Computed values

Mo(110)-(2×1)-O, 0.5 ML O in threefold hollow sites, one impact of a neutral 25 eV Ar atom, incidence 0° from the normal, target 0.1 Å from the outermost atom, O, straight path 0.10 Å from O elevated 1.1 Å above the top and 1.65 Å from Mo at the top, T$_{slab}$ = 0 K | r2SCAN molecular dynamics (remark: not checked against measurements; one trajectory, not a mean) | exit energy of the reflected Ar 1.53 eV | final-to-initial energy ratio of scattered Ar 6.1 % | final polar angle of the scattered Ar atom relative to the surface normal 6 ° | angle between the incident and final velocities of the scattered Ar 174 °